DFT results

r2SCAN+rVV10 run on SrGdCuSe3 (Pnma) finished: ΔEf = -1.79 eV atom⁻¹